First-principles data

Vacancy-mediated Sb diffusion on the Si sublattice in zinc-blende SiC (path: the lowest for long-range travel, charge 0) was studied in DFT-r2SCAN (remark: a rival form or path lies close; it may have changed its form; not checked against measurements), where its minimum hopping barrier among orientations at ε_biaxial = -2% in the (001) plane equals 4.724 eV.